DFT results

Within r2SCAN+rVV10, the reaction C4H10O3P* + H2 → BuPO3H2 + H* at a full inhibitor layer of butylphosphonic acid (bound by BuPO3H2 + OH* → PC4H10O3* + H2O; 3.3 per nm²) on amorphous HfO2 with 6.7 OH per nm² (1.19 nm² cell) (remark: one patch of a glass that a learned potential made) is found to have a lower bound on the transition state's imaginary frequency of 98 cm-1 and a zero-point correction to the transition-state energy (relative to the separated reactants) of 0.17 eV.

the Cu–Hf pair (neutral atoms, isolated) (lowest electronic state found, head-on collision, vs. center-of-mass energy) was studied in scalar-relativistic MP2 (remark: not checked against measurements; lacks spin-orbit coupling, which matters here; less sure, as one determinant describes the pair poorly), where its distance of closest approach (at 1 eV) equals 1.872 Å and its distance of closest approach (at 100 eV) equals 1.067 Å.

the gas-phase reaction AlEt3(thf) → AlEt3 + THF (thf: tetrahydrofuran) was studied in ωB97M(2)//PBE0-D3(BJ) (remark: this method missed its lab check), where its bond dissociation enthalpy at 298 K equals 96.9 kJ/mol.

Within r2SCAN+rVV10, the etch step (*Ge)SiF3 → *GeF + SiF2(g) (SiF2 leaving; once the site has reacted with 2 F2; Ge in place of two of the site's Si neighbours) on Si(100)-(2×1), with one F on each dimer atom (1.18 nm² cell) (remark: this method missed its lab check on barriers; other bonds change too; the products lie above the transition state; the saddle covers only part of the step) is found to have an activation barrier of 2.98 eV and an overall barrier (largest rise from any state to a later one, desorption included) of 3.50 eV.

Within transition-state theory on r2SCAN+rVV10, bis(ethylcyclopentadienyl)ruthenium adsorbed on amorphous Ta2O5 with 4.7 OH/nm² (lateral cell area 1.27 nm², under 10 Pa of gas) (remark: not checked against measurements; one patch of a glass that a learned potential made; the slab has a lower form) is found to have a log10 of the equilibrium fractional coverage by the intact molecule, ignoring reactions (250 °C) of -1.2.

MoO2Br2 adsorbed on methylated amorphous SiO2 with 2.8 Si-CH3/nm² and 1.4 OH/nm² (model of SiOCH) (1.45 nm² supercell) was studied in transition-state theory on ωB97M-V//r2SCAN+rVV10 (remark: not checked against measurements; one patch of a glass that a learned potential made; the slab may have a lower form), where its Arrhenius activation energy of molecular desorption (250 °C) equals 0.61 eV, its log10 of the rate constant of molecular desorption in s⁻¹ (150 °C) equals 10.2, its log10 of the rate constant of molecular desorption in s⁻¹ (250 °C) equals 11.6, its log10 of the rate constant of molecular desorption in s⁻¹ (350 °C) equals 12.5 and its log10 of the rate constant of molecular desorption in s⁻¹ (450 °C) equals 13.1.

Within LC-ωPBE, a Si dangling bond (backed by three O) near the interface of SiO2 on Si(001) (model 3) (3.6 Å into the amorphous SiO2 from interface 2, total charge 0, reaction: Si• + H2O → Si-OH + H) (remark: one path at one site in one model; the released atom ends up bonded, not free; not checked against measurements) is found to have an energy of the initial state relative to the neutral dangling bond alone and H2O in the gas of -0.14 eV and an energy of the transition state relative to the neutral dangling bond alone and H2O in the gas of 0.88 eV.

Within r2SCAN+rVV10, one CH4 molecule in organosilicate glass (SiCOH) with CH3/Si = 1/3 (Si30C10O55H30 model) (at the transition state in the bottleneck of one cell, centered 1.69 Å from the nearest atom of the unperturbed glass, shortest contact H···H 1.99 Å) (remark: the glass is a bond-switching model; a lower path may be missing) is found to have a harmonic wavenumber of the guest with the glass held still (13th highest mode) of 200 cm-1 and a harmonic wavenumber of the guest with the glass held still (14th highest mode) of 150 cm-1.

the gas-phase dissociation RhBr(CO)2 → Rh(CO)2 + Br was studied in ωB97M-V//ωB97X-D3(BJ) (remark: not checked against measurements), where its bond dissociation energy at 0 K equals 3.09 eV.

The reaction [C2H3O2]* + MoF6 → F* + [C2H3O2]MoF5* at a full inhibitor layer of acetic acid (bound by AcOH → C2H3O2* + ½ H2; 7.4 per nm²), less one molecule per cell, on clean W(110) surface (lateral cell area 1.48 nm², under 10 Pa of gas) was studied in transition-state theory on optB88-vdW//r2SCAN+rVV10 (remark: not checked against measurements; each molecule is taken to wait as the bound ion; from a constrained structure, not a true saddle; its electronic state is in doubt; the adsorbed precursor is ionized, so this holds only at about one per cell; with estimated vibrations), where its log10 of the rate constant of the reaction from the adsorbed state in s⁻¹ (400 °C) equals -11.2.

Within ωB97M-V//ωB97X-D3(BJ), the gas-phase dissociative ionization e⁻ + Cr(CO)4 → Cr(CO)3 + CO⁺ + 2 e⁻ (remark: the double hybrid and the other functionals disagree; a ground state's spin is unsure) is found to have a thermochemical threshold energy at 0 K of 15.48 eV.

Within RPBE, the Ti vacancy on Si/Ti-terminated FeB-type TiSi(110) (ideal cut) (remark: the same calculation in r2SCAN missed its lab check on pure metals' adatoms; a lower path may exist; uses lower magnetic states in which it wasn't relaxed; another, rearranged cut of this plane is lower; this ideal face wouldn't be stable in equilibrium) is found to have a migration barrier (along [001]) of 2.58 eV, an activation energy of diffusion, formation plus migration (along [001], stoichiometric crystal at 300 °C) of 2.86 eV, a migration barrier (across [001]) of 3.31 eV and an activation energy of diffusion, formation plus migration (across [001], stoichiometric crystal at 300 °C) of 3.59 eV.

Within BEEF-vdW on rev-vdW-DF2 geometries, an ordered monolayer of the alkyne C8H6 (R-C≡CH → RCC* + ½ H2, R = phenyl) on bare Mo(110) (remark: not checked against measurements; a small difference, which magnifies errors) is found to have a reaction energy per added molecule (on going from 3.58 to 4.09 per nm², negative if favourable) of -2.9 eV and a reaction energy per added molecule (on going from 4.09 to 4.77 per nm², negative if favourable) of -2.4 eV.

Within optB88-vdW//rev-vdW-DF2, the reaction C2H5* → C2H4* + H* on Ru/Si-terminated CsCl-type RuSi(110) (remark: not checked against measurements) is found to have a reaction energy (each species adsorbed separately) of 0.12 eV.

The nitrogen-vacancy pair (N_{O}–V_{O}) in hafnon (hafnium silicate) (charge +2, spin 1/2, about Cs symmetry, nucleus: Hf with 6 O at 2.04 to 2.32 Å and 1 N at 2.20 Å, 2.2 Å from the atom with the most spin) was studied in PBEsol on HSE06 geometries, where its net spin on the atom (in its Voronoi cell) equals -0.007 electrons.

Within PBE0-D3(BJ)/SMD//B3LYP-D4, the aqueous process yielding P(O)(OH)2(OSiH(SiH3)2) + H2 from H3PO4 + SiH2(SiH3)2 (1 molar in pure water, molecules treated as undissociated, explicit solvent omitted) (remark: checked against only a few measurements) is found to have a Gibbs energy of reaction at 25 °C of -32.2 kJ/mol.

a peroxide defect (q = +2) formed by hole self-trapping in amorphous In-Zn oxide with In:Zn = 1:2 was studied in DFT-HSE06 (remark: a learned potential made the glass; not checked against measurements, and a related check on crystals missed), where its standard deviation over sites at the top of the valence band of the transition level (+2/0) equals 0.15 eV and its standard deviation over sites at the top of the valence band of the transition level above valence band (+2/0) equals 0.09 eV.

Within PBEsol on rescaled r2SCAN geometries, B migration by the interstitial mechanism in Ru (space group P63/mmc) (remark: the same calculation in r2SCAN missed its lab check on diffusivities) is found to have a migration barrier for diffusion along [001] (without zero-point energy) of 1.81 eV and a migration barrier for diffusion along [001] (with zero-point energy from r2SCAN) of 1.78 eV.

An O atom (bonded to 3 In at 2.02 to 2.42 Å) in amorphous In2O3 (a-In2O3) (no defects, quench #2) was studied in DFT-r2SCAN (remark: such values missed their lab check; a learned potential made the glass), where its quadrupole coupling C_Q of ¹⁷O equals 4.96 MHz and its field-gradient asymmetry η equals 0.40.

the gas-phase reaction LaCl2 → LaCl + Cl was studied in r2SCAN-D4//PBE0-D3(BJ) (remark: not checked against measurements; a ground state's spin is unsure), where its bond dissociation enthalpy at 298 K equals 511.2 kJ/mol.

the dissociation of an isolated CuHF molecule into CuH and F⁻ upon capture of a free electron was studied in B2GP-PLYP-D3(BJ)//ωB97X-D3(BJ) (remark: not checked against measurements), where its thermochemical threshold energy at 0 K equals -0.52 eV.

Within r2SCAN+rVV10, the reaction Ga(NH3)* + NH3(g) → Ga(NH3)2* at a top Ga atom (originally bonded to 3 F and 2 O) on (010) surface of fluorinated β-Ga2O3, 11.6 F atoms/nm² (1.37 nm² surface cell) (remark: not checked against measurements; a state may be metastable; the surface is metastable, as it has a lower form) is found to have a reaction energy of the ligand's uptake of -0.37 eV.

(001)-oriented polar orthorhombic Hf0.5Zr0.5O2 (space group Pca2_1) between short-circuited (110)-oriented tungsten electrodes (8 cation planes thick, ordered alloy, bcc W strained to fit the film, abrupt single-domain model, polarization counted from cubic fluorite, with 1 O added for each outermost cation at its top interface, polarized toward the top interface) was studied in r2SCAN+rVV10 (remark: not checked against measurements), where its out-of-plane polarization in the film's middle as a share of the bulk's equals 97 %.

Within B2GP-PLYP-D3(BJ)//ωB97X-D3(BJ), gaseous CoOBr2 (name: dibromooxocobalt) (remark: the doublet is spin-contaminated, so the true gap may differ much) is found to have an electronic energy of the doublet relative to the quartet of 0.56 eV.

the aqueous conversion of [Ru(C4H5NO4)(H2O)3]⁺ (octahedral, doublet, ligand bound by 1 amine N and 2 carboxyl O) to [Ru(C4H6NO4)(OH)(H2O)3]⁺ (octahedral, doublet, ligand bound by 1 amine N and 1 carboxyl O, protonated at carboxyl O) (balanced by liquid water; ligand, in any protonation state: L-aspartate) was studied in ωB97M-V/SMD//B3LYP-D4 with no outer waters (remark: not checked against measurements), where its standard Gibbs energy change at 25 °C equals 25.4 kJ/mol.

Within r2SCAN+rVV10 on rescaled rev-vdW-DF2 geometries, As in place of one Si atom 1.5 Å below the Si-terminated CoSi2(111) surface (remark: the same calculation in rev-vdW-DF2 missed its lab check on pure metals; the thin clean slab is slightly more stable with its upper planes slid) is found to have a substitution energy (As taken from gaseous AsH3 minus 3/2 H2, Si returned to solid Si) of 0.09 eV and a segregation energy (from the like site 6.1 Å deep, negative if this site is favored) of -0.02 eV.

An O atom (bonded to 1 In and 2 Ga; 2.98 Å from the defect) at an O vacancy holding one H (charge +1; as H on metal; the missing O was bonded to 1 Ga and 2 Zn; nearest metals Ga at 1.7 Å, Zn at 2.0 Å, Ga at 3.0 Å, Zn at 3.1 Å and Ga at 3.7 Å) in a-InGaZnO4 at a low density of 5.53 g/cm³ was studied in LAK on r2SCAN geometries (remark: such values missed their lab check; a learned potential made the glass), where its quadrupole coupling C_Q of ¹⁷O equals 4.66 MHz.

Within r2SCAN+rVV10 + harmonic transition-state theory on rescaled rev-vdW-DF2 geometries and vibrations, diffusion of subsurface H toward the Co/Si-terminated CoSi(100) surface (the most weakly bound atom of an adsorbed layer of 10.3 H atoms/nm² (8 per cell), with the others left on the surface, from its most stable site up to 2.15 Å deep to that on the surface, no tunneling) (remark: not checked against measurements; the slab may have a lower magnetic state; metastable, as a structure with two adatoms bonded lies lower; rough, as the saddle is mainly a motion of other atoms; almost no barrier, so only a formal rate) is found to have a log10 of the rate constant in s⁻¹ (200 °C) of 13.0, a log10 of the rate constant in s⁻¹ (300 °C) of 13.1 and a log10 of the rate constant in s⁻¹ (400 °C) of 13.1.

rock salt zirconium carbide (space group Fm-3m, cubic) (crystal structure from r2SCAN) was studied in DFT-r2SCAN, where its product ρλ of resistivity and mean free path (constant mean free path) equals 32.3 ×10⁻¹⁶ Ω m².

Al(CH3CH(CH2)CH3)3 on the Al/Ni-terminated NiAl(110) surface was studied in rev-vdW-DF2 (remark: some starts fell apart, so it may be short-lived), where its shortest bond from adsorbate Al to surface Ni equals 2.64 Å, its shortest bond from adsorbate Al to surface Al equals 2.73 Å, its shortest bond from adsorbate C to surface Al equals 2.22 Å, its longest Al-C bond length within the adsorbate equals 2.29 Å and its longest C-C bond length within the adsorbate equals 1.55 Å.

Within HSE06-D3(BJ)//r2SCAN+rVV10, the etch step F2(g) → F (on its neighbour Si and a further Si) + F (on its neighbour Si), with the surface's Si-Si parted (the first reaction of F2 near the Ge-Si dimer bond of (*Si)2(*SiF)GeF) on Si0.5Ge0.5(100)-(2×1), with one F on each dimer atom (initial Ge site coordination: 1 F at 1.74 Å + 3 Si at 2.40/2.41/2.46 Å, A_cell = 1.22 nm²) (remark: not checked against measurements; one random arrangement of the alloy) is found to have an adsorption energy before reaction (negative if bound) of -0.02 eV and a reaction energy (from the separated reactants to the product) of -6.02 eV.

intergranular diffusion of Al_i along the (112)[1-10] symmetric tilt CSL boundary (Σ = 3) in the CsCl-type phase of IrAl was studied in DFT-PBEsol (remark: not checked against measurements), where its migration barrier (along [1-10]) equals 0.97 eV.